Computed values

| Crystal | Case | Functional | Remark | Defect transition level (-2/-3) above EV of In0.5Ga0.5As [eV] |
|---|---|---|---|---|
| vacancy on the Ga site near the interface of Al2O3 and In0.5Ga0.5As (110) | interface 1 (Al2O3 on the upper (110) face of In0.5Ga0.5As), 5.0 Å into In0.5Ga0.5As, bonded to 4 As | TASK | one site in one model; a metastable level in HSE06; includes a wider rearrangement of the stack; not converged with the cell's size; the same calculation in HSE06 missed its lab check | 0.21 |